First-principles data

Ba4Ge2Se4Te3S (No. 6) was studied in DFT (r2SCAN), where its average Te nearest-neighbor distance equals 2.580 Å and its average S nearest-neighbor distance equals 2.206 Å.